Formula & Symmetry & Functional & Remark & CBM effective mass [m_e] \\
\hline
Ag4I3Cl & Pm-3m & r2SCAN meta-GGA & - & 0.31 \\
ordered BiBr2I0.5Cl0.5 & Cm, monoclinic & r²SCAN+D3(BJ) & - & 0.71 \\
TiAsPS6 & R3 & r²SCAN+D3(BJ) & - & 2.30 \\
SrCa2S3 & P-3m1, trigonal & DFT-LDA & - & 0.39 \\
ordered W0.5Mo0.5Te1.25Se0.75 & Pm, monoclinic & r²SCAN+rVV10 & doubtful: two programs disagree under rVV10 & 0.73 \\
KAg2PSe4 & I-42m & HSE06 hybrid DFT & - & 0.19 \\
BaSeS & Cmcm, orthorhombic & DFT-LDA & - & 0.66 \\
ordered Ba0.5Sr0.5SeO4 & R-3, rhombohedral & HSE06 hybrid DFT & - & 0.50 \\
K2LiIrCl6 & I4/m, tetragonal & HSE06 hybrid DFT & doubtful & 1.08 \\
CsKZrF6 & P312, trigonal & r2SCAN meta-GGA & - & 0.67 \\
Cd4Zn4S5Se3 & P3m1 & SCAN+rVV10 & - & 0.14 \\
Au3TaTe4 & P-43m & DFT (PBEsol) & doubtful: two programs disagree under PBEsol & 0.92 \\